Simulation summary

[r2SCAN+rVV10] NbTe₂Br₆ (P1̄, no. 2): enthalpy of formation = -0.72 eV atom⁻¹
[PBE] Mn₂La₂Si₂C (C2/m, no. 12): enthalpy of formation = -0.51 eV atom⁻¹